## Ba$_{2}$MgTe$_{3}$ [Pnma, No. 62]
r²SCAN+rVV10 results
shear modulus: 18 GPa
Young's modulus (Y): 46 GPa

## LuNi [Pnma, No. 62]
DFT (r2SCAN) results
remark: another defect is cheaper
energy cost of the most favourable interchange of two atoms of different species: 4.25 eV

## ilmenite-type zinc metastannate [R$\bar{3}$, No. 148]
r²SCAN+rVV10 results
Wulff-averaged surface energy: 1.25 J m⁻²
proportion of the equilibrium particle surface occupied by the dominant facet type: 27 %
ECS flatness: 2.077
elongation ratio of the Wulff shape: 1
equilibrium crystal shape (ECS) sphericity Ψ: 0.87
formation energy of a 5 nm nanoparticle: -1.670 eV/atom

## indium(III) oxide (110) [Pnma, No. 62]
r²SCAN+rVV10 results
remark: about 0.6 eV more on a face of like energy; the crystal distorts in a learned potential
electron affinity χ from a semilocal functional: 5.57 eV
VBM depth below vacuum (semi-local functional): 6.48 eV
measured: In2O3 (Ia-3): electron affinity 4.5 eV, ionisation energy 8.15 eV

## Y$_{3}$Tl$_{5}$ [Cmcm, No. 63]
DFT (r2SCAN) results
shear modulus: 24 GPa
Young's modulus (Y): 64 GPa

## RbAg3Al2 [Cmcm]
DFT (r2SCAN) results
formation enthalpy: -0.1 eV/atom

## η-carbide-type Ti$_{3}$Zn$_{3}$O
r²SCAN+rVV10 results
net spin moment: 0.0 μ_B/atom

## NbTe$_{5}$ [Cmcm, No. 63]
r²SCAN+D4 results
formation enthalpy: -0.3 eV/atom